First-principles data

Task: estimate the PBEsol on HSE06 geometries result for the silicon-zinc pair ($\mathrm{Si_{Ga}}$–$\mathrm{Zn_{Ga}}$) in indium gallium zinc oxide (InGaZnO$_{4}$) (P2/m) (Ga and Zn ordered in rows, charge +1, spin 1/2, about C1 symmetry, nucleus: Zn with 5 O at 1.95 to 2.17 Å, part of the defect, 2.15 Å from the atom with the most spin) (remark: the isotropic part lacks core polarization).
Answer: isotropic part of the zinc-67 hyperfine coupling -9.35 MHz and axial hyperfine parameter b(⁶⁷Zn) (where A∥ = a + 2b) 1.40 MHz

Task: estimate the PBEsol on HSE06 geometries result for N on O's site next to a vacancy of O in wurtzite ZnO (P63mc) (charge 0, spin 1/2, about Cs symmetry, nucleus: Zn with 1 N at 1.87 Å and 2 O at 1.96 Å, 3.39 Å from the atom with the most spin) (remark: this charge is never the stable one; the isotropic part lacks core polarization).
Answer: isotropic part of the zinc-67 hyperfine coupling -8.83 MHz and axial hyperfine parameter b(⁶⁷Zn) (where A∥ = a + 2b) 2.96 MHz